| Formula | Space group | System | Functional | Remark | γ_surf [J/m2] |
|---|---|---|---|---|---|
| SrAu2Ga2 | P4/nmm | (1 1 1) slab | r2SCAN meta-GGA | - | 0.9 |
| Pb2B2O5 | P1 | (0 1 1) slab | r2SCAN meta-GGA | - | 0.6 |
| Pd5Te2 | C2/m | (1 1 -1) slab | r2SCAN meta-GGA | perhaps lowered by a distortion | 0.7 |
| Sr3Ni4In4 | I-43m | (110) surface, no spin | GGA-PBEsol | - | 0.9 |
| TaGe | P2_13 | (1 0 0) slab | r2SCAN meta-GGA | - | 2.0 |
| TiVGaN | P-3m1 | (01-11) slab | r2SCAN meta-GGA | - | 1.9 |
| Ni6ZnSb | P-6m2 | (10-10) slab | r2SCAN meta-GGA | - | 1.5 |
| Cd2SiS4 | I-42m | (1 0 1) slab | r2SCAN+rVV10 | - | 0.4 |
| CuScS2 | P3m1 | (10-11) slab | r2SCAN meta-GGA | may be polar | 0.6 |
| Sc2Zr2Co2In5 | Pbam | (1 0 0) slab | r2SCAN meta-GGA | - | 0.8 |
| orthorhombic zinc silicon nitride | - | (2 1 0) slab | r2SCAN+rVV10 | may be polar | 2.6 |
| In2AlP3 | I-4m2 | (1 1 2) slab | r2SCAN meta-GGA | - | 1.0 |
| MgBeTe2 | I-42d | (1 0 2) slab | r2SCAN+rVV10 | - | 0.5 |
| CsAlF4 | P-62m | (20-21) surface | r2SCAN+rVV10 | - | 0.5 |
| LaCu3S3 | R-3 | (10-11) slab | r2SCAN meta-GGA | - | 0.5 |
| barium dicarbide | C2/c | (1 1 1) slab | r2SCAN meta-GGA | - | 0.3 |
| Ca2NiAl4Ge2 | I4/mmm | (0 0 1) slab, spin polarization neglected | r2SCAN meta-GGA | - | 0.5 |
| ScNiP | Pnma | (2 1 0) slab, spin polarization neglected | r2SCAN meta-GGA | - | 1.4 |
| Sr2GaSbO6 | R-3 | (01-12) surface | r2SCAN meta-GGA | - | 1.3 |
| Ta7(P2O7)8 | P-1 | (0 0 1) slab | r2SCAN meta-GGA | - | 0.7 |
| NaCaBi | P-62m | (21-31) slab | r2SCAN meta-GGA | may be polar | 0.6 |
| SmAgAs2 | Pnma | (2 1 1) slab | r2SCAN meta-GGA | - | 1.0 |
| Sr3Ga2O6 | R-3m | (11-20) slab | r2SCAN meta-GGA | - | 1.1 |
| Ti3N2 | R-3c | (11-23) surface | r2SCAN meta-GGA | - | 2.2 |
| CuGaSnSe4 | I-4 | (1 0 0) slab | r2SCAN meta-GGA | - | 0.4 |
| L12 Fe3Ga | Pm-3m | (1 1 1) slab | r2SCAN meta-GGA | - | 2.0 |
| Ba2YAlTe5 | Cmc2_1 | (0 6 1) slab | r2SCAN meta-GGA | may be polar | 0.5 |
| CsNiAsO4 | R-3 | (0001) slab | r2SCAN+U | - | 0.1 |
| Pr3Co13B2 | P6/mmm | (0001) slab | r2SCAN meta-GGA | - | 1.9 |
| Er3Au3Sb4 | I-43d | (4 1 1) slab | r2SCAN+rVV10 | perhaps lowered by a distortion | 1.2 |
| TaZn2Al | P4/mmm | (1 1 1) slab | r2SCAN meta-GGA | - | 1.9 |
| chalcopyrite cadmium silicon diarsenide | - | (1 1 0) slab | r2SCAN+rVV10 | - | 0.8 |